First-principles data

r2SCAN+rVV10 predicts that the (100) surface plane of monoclinic BaBeS<sub>2</sub> (P2<sub>1</sub>/c) has a surface energy of 0.5 J/m^2.

r2SCAN+rVV10 gives tetragonal Cs<sub>2</sub>HgO<sub>2</sub> (I4/mmm) a formation enthalpy of -1.2 eV/atom.